{"formula": "europium(II) hydride(001)", "sg": "Pnma", "case": "t_film = 13.8 Å", "xc": "BEEF-vdW", "remark": "doubtful: it includes the strain energy of another functional's geometry", "γ_surf [J m-2]": 0.75}
{"formula": "LaPd₄Sn₂(100)", "sg": "P4₂/mnm", "case": "t_film = 8.0 Å", "xc": "PBEsol", "γ_surf [J m-2]": 1.14}
{"formula": "AuCu₃In(001)", "sg": "Imma", "case": "t_film = 12.7 Å", "xc": "PBEsol", "γ_surf [J m-2]": 1.34}
{"formula": "Al₃In₂P₄Sb(112̄0)", "sg": "R3m", "case": "t_film = 8.2 Å", "xc": "PET-MAD-S 1.6 (machine-learned potential)", "γ_surf [J m-2]": 0.71}